| formula | space group | system | functional | remark | result |
|---|---|---|---|---|---|
| K2UO4 (potassium uranate) | I4/mmm, no. 139 | hole-type charge carriers | r2SCAN + spin-orbit coupling | - | absolute Seebeck coefficient S(T = 300 K) at doping level N = 1e+18 cm⁻³ 644 μV/K; absolute Seebeck coefficient S(T = 300 K) at doping level N = 1e+19 cm⁻³ 446 μV/K; absolute Seebeck coefficient S(T = 300 K) at doping level N = 1e+20 cm⁻³ 251 μV/K; absolute Seebeck coefficient S(T = 300 K) at doping level N = 1e+21 cm⁻³ 83 μV/K |
| AuAlS2 | P63/mmc | electrons | r2SCAN + spin-orbit coupling | - | absolute Seebeck coefficient S(T = 300 K) at doping level N = 1e+18 cm⁻³ -438 μV/K; absolute Seebeck coefficient S(T = 300 K) at doping level N = 1e+19 cm⁻³ -245 μV/K; absolute Seebeck coefficient S(T = 300 K) at doping level N = 1e+20 cm⁻³ -87 μV/K; absolute Seebeck coefficient S(T = 300 K) at doping level N = 1e+21 cm⁻³ -20 μV/K |
| FePS | P21/c | electrons | r2SCAN + spin-orbit coupling | The undoped crystal's own electrons and holes change the coefficient by 10 μV/K or more up to 10¹⁸ per cm³ at 600 K and up to 10²⁰ at 900 K, and the second set's often at heavier doping and lower temperature too. Those values hang on the gap, and on giving electrons and holes the same relaxation time. r2SCAN usually makes a gap too narrow | absolute Seebeck coefficient S(T = 300 K) at doping level N = 1e+18 cm⁻³ -593 μV/K; absolute Seebeck coefficient S(T = 300 K) at doping level N = 1e+19 cm⁻³ -395 μV/K; absolute Seebeck coefficient S(T = 300 K) at doping level N = 1e+20 cm⁻³ -205 μV/K; absolute Seebeck coefficient S(T = 300 K) at doping level N = 1e+21 cm⁻³ -67 μV/K |
| ZrSnO4 | I4_1/a, no. 88 | hole-type charge carriers | r2SCAN + spin-orbit coupling | - | absolute Seebeck coefficient S(T = 300 K) at doping level N = 1e+18 cm⁻³ 741 μV/K; absolute Seebeck coefficient S(T = 300 K) at doping level N = 1e+19 cm⁻³ 544 μV/K; absolute Seebeck coefficient S(T = 300 K) at doping level N = 1e+20 cm⁻³ 349 μV/K; absolute Seebeck coefficient S(T = 300 K) at doping level N = 1e+21 cm⁻³ 180 μV/K |
| ThNI (thorium nitride iodide) | P4/nmm, no. 129 | n-type carriers | r2SCAN + spin-orbit coupling | - | absolute Seebeck coefficient S(T = 300 K) at doping level N = 1e+18 cm⁻³ -502 μV/K; absolute Seebeck coefficient S(T = 300 K) at doping level N = 1e+19 cm⁻³ -307 μV/K; absolute Seebeck coefficient S(T = 300 K) at doping level N = 1e+20 cm⁻³ -128 μV/K; absolute Seebeck coefficient S(T = 300 K) at doping level N = 1e+21 cm⁻³ -25 μV/K |
| Bi2MgSnO6 | R3 | holes | r2SCAN + spin-orbit coupling | - | absolute Seebeck coefficient S(T = 300 K) at doping level N = 1e+18 cm⁻³ 735 μV/K; absolute Seebeck coefficient S(T = 300 K) at doping level N = 1e+19 cm⁻³ 537 μV/K; absolute Seebeck coefficient S(T = 300 K) at doping level N = 1e+20 cm⁻³ 340 μV/K; absolute Seebeck coefficient S(T = 300 K) at doping level N = 1e+21 cm⁻³ 155 μV/K |
| Zn2SnSiAs4 | I-4, no. 82 | n-type carriers | HSE06 + spin-orbit coupling | - | absolute Seebeck coefficient S(T = 300 K) at doping level N = 1e+18 cm⁻³ -204 μV/K; absolute Seebeck coefficient S(T = 300 K) at doping level N = 1e+19 cm⁻³ -114 μV/K; absolute Seebeck coefficient S(T = 300 K) at doping level N = 1e+20 cm⁻³ -67 μV/K |
| NaCuSe | P4/nmm, no. 129 | hole-type charge carriers | r2SCAN + spin-orbit coupling | The undoped crystal's own electrons and holes change the coefficient by 10 μV/K or more up to 10¹⁸ per cm³ at 600 K and up to 10¹⁹ at 900 K, and the second set's often at heavier doping and lower temperature too. Those values, of which some even have their sign reversed, hang on the gap, and on giving electrons and holes the same relaxation time. r2SCAN usually makes a gap too narrow. HSE06 gives these bands a gap of 1.16 eV | absolute Seebeck coefficient S(T = 300 K) at doping level N = 1e+18 cm⁻³ 545 μV/K; absolute Seebeck coefficient S(T = 300 K) at doping level N = 1e+19 cm⁻³ 354 μV/K; absolute Seebeck coefficient S(T = 300 K) at doping level N = 1e+20 cm⁻³ 195 μV/K; absolute Seebeck coefficient S(T = 300 K) at doping level N = 1e+21 cm⁻³ 75 μV/K |